DFT results

formula & space group & theory & refractive index & birefringence \\
\hline
Ac$_{2}$MgO$_{6}$Zr & #14 & r2SCAN, of the electrons alone, at long wavelengths & 2.066 & 0.026 \\
BaNd$_{2}$O$_{5}$Zn & #140 & r2SCAN, of the electrons alone, at long wavelengths & 2.108 & 0.021 \\